Calculated properties

a-SiO2 slab with 4.1 surface OH per nm², reaction O-H* + WCl5 → O-WCl4* + HCl at a full inhibitor layer of (dimethylamino)trimethylsilane (bound by SiMe3(NMe2) + H* → SiC3H9* + C2H7N; 2.8 per nm²), less one molecule per cell,, 1.45 nm² surface unit cell, gas-phase pressure of 10 Pa by transition-state theory on rev-vdW-DF2//r²SCAN+rVV10 (remark: not checked against measurements; one patch of a glass that a learned potential made; the slab has a lower form; with estimated vibrations) => Arrhenius activation energy of desorption of the gaseous product (400 °C) 0.43 eV, log10 of the rate constant of desorption of the gaseous product in s⁻¹ (400 °C) 12.4
a-HfO2 slab with 6.7 surface OH per nm², reaction [C2H5O]* + HfCl4 → Cl* + [C2H5O]HfCl3 at a full inhibitor layer of ethanol (bound by EtOH + OH* → C2H5O* + H2O; 5.9 per nm²), less one molecule per cell,, 1.19 nm² surface unit cell, gas-phase pressure of 10 Pa by transition-state theory on HSE06-D3(BJ)//r²SCAN+rVV10 (remark: not checked against measurements; in the adsorbed product the ligand only bridges to the surface; one patch of a glass that a learned potential made; the separated products may be too high; with estimated vibrations) => Arrhenius activation energy of desorption of the gaseous product (250 °C) 1.28 eV, log10 of the rate constant of desorption of the gaseous product in s⁻¹ (250 °C) 7.6
a-Al2O3 slab with 7.2 surface OH per nm², reaction O-H* + HfCpCl3 → O-Hf(C5H5)Cl2* + HCl (HfCpCl3 = trichloro(cyclopentadienyl)hafnium), 1.11 nm² surface unit cell, gas-phase pressure of 10 Pa by transition-state theory on HSE06-D3(BJ)//r²SCAN+rVV10 (remark: not checked against measurements; one patch of a glass that a learned potential made; other bonds change too; the slab has a lower form; with estimated vibrations) => Arrhenius activation energy of desorption of the gaseous product (250 °C) 0.50 eV, log10 of the rate constant of desorption of the gaseous product in s⁻¹ (250 °C) 10.5
amorphous Si3N4 with surface densities of 4.3 NH2 and 4.3 NH per nm², reaction Mo(CO)6 → Mo(CO)5* + CO, 1.16 nm² surface unit cell, gas-phase pressure of 10 Pa by transition-state theory on ωB97M-V//r²SCAN+rVV10 (remark: not checked against measurements; its edge-sharing tetrahedra may be unusually reactive; one patch of a glass that a learned potential made; the slab has a lower form) => Arrhenius activation energy of desorption of the gaseous product (250 °C) 0.23 eV, log10 of the rate constant of desorption of the gaseous product in s⁻¹ (250 °C) 12.2
Cu(111) (clean surface), reaction C2H5S* + H2O → EtSH + OH* at a full inhibitor layer of ethanethiol (bound by EtSH → C2H5S* + ½ H2; 6.1 per nm²), 1.48 nm² surface unit cell, gas-phase pressure of 10 Pa by transition-state theory on optB88-vdW//r²SCAN+rVV10 (remark: r2SCAN+rVV10 missed its lab check on layers' densities and losses) => Arrhenius activation energy of desorption of the gaseous product (250 °C) 0.82 eV, log10 of the rate constant of desorption of the gaseous product in s⁻¹ (250 °C) 9.5
a-TiO2 slab with 4.1 surface OH per nm², reaction O-H* + MoO2(acac)2 → O-MoO2(acac)* + Hacac (MoO2(acac)2 = bis(acetylacetonato)dioxomolybdenum), 1.46 nm² surface unit cell, gas-phase pressure of 10 Pa by transition-state theory on ωB97M-V//r²SCAN+rVV10 (remark: not checked against measurements; a lower, reacted state exists; one patch of a glass that a learned potential made; with estimated vibrations) => Arrhenius activation energy of desorption of the gaseous product (250 °C) 0.90 eV, log10 of the rate constant of desorption of the gaseous product in s⁻¹ (250 °C) 9.3